DFT results

According to LDA, Se4SnTi [P3m1] (+0.75% uniaxial strain along [0001]) has an energy relative to the unstrained cell of -0.019 meV/atom and a uniaxial stress, positive in tension of 0.197 GPa. At the PET-OMat-S (machine-learned potential) level, GeNiPtSi [P4mm] (+4.5% biaxial strain in the (010) plane) shows an energy relative to the unstrained cell of 23.20 meV/atom and a mean in-plane stress, positive in tension of 5.414 GPa. At the PBEsol level, NNbO [I4_1md] (+3% biaxial strain in the (001) plane, other dimensions held) shows an energy relative to the unstrained cell of 36.10 meV/atom and a mean in-plane stress, positive in tension of 14.26 GPa. According to PBEsol, Bi2Ge2Te5 [Cm] (+0.75% uniaxial strain along [100]) has an energy relative to the unstrained cell of 0.259 meV/atom and a uniaxial stress, positive in tension of 0.415 GPa.